First-principles data

Q: What does PBEsol against the same mixture give for Ba3PdO (space group Pnma) (compare: mixture)?
A: The formation energy with respect to competing phases (PBEsol) is 34 meV/atom.